Simulation summary

Compound & Symmetry & Case & Functional & Work function φ [eV] \\
\hline
YSc2Te4 & C2/m & (001) surface, 6.4 Å film & DFT (LDA) & 5.1 \\
GaSc(100) surface & Cmcm, #63 & 15.8 Å slab & DFT (r2SCAN) & 3.7 \\